Computed values

[DD-r2SCAN] diamond cubic silicon (Fd-3m, cubic), (Pt(Si)–Te(Si)) defect complex, net spin 0 μB at charge +2 and 1 μB at charge +1 (remark: such values missed their lab check): photon energy of vertical emission on electron capture at charge +2, if radiative = 0.79 eV, vertical optical ionization energy, electron to the conduction band, initial charge state +1 = 1.05 eV, vertical emission energy for radiative hole capture at charge state +1 = 0.10 eV, vertical optical transition energy for hole ionization at q = +2 = 0.36 eV